Computed values

Formula & System & Functional & Kinetic energy of the Cl along the normal (at 16.68 fs) [eV] & Kinetic energy of the Cl along the normal (at 39.2 fs) [eV] & Kinetic energy of the Cl along the normal (at 68.08 fs) [eV] & Kinetic energy of the Cl along the normal (at 99.98 fs) [eV] & Kinetic energy of the Cl along the normal (at 129.4 fs) [eV] & Kinetic energy of the Cl along the normal (at 162.96 fs) [eV] \\
\hline
Cl/Si(100)-(2×1) (two Cl per dimer, one on each atom) & recoil ejection of Cl from the surface, kick 50° from the outward normal at a random open azimuth to the Cl atom, which has 1 Cl-Si bond to the surface and is outermost, 1.18 nm² cell at 0 K, one trajectory after a recoil of 5.899 eV & r2SCAN molecular dynamics & 1.35 & 0.58 & 0.51 & 0.49 & 0.47 & 0.46 \\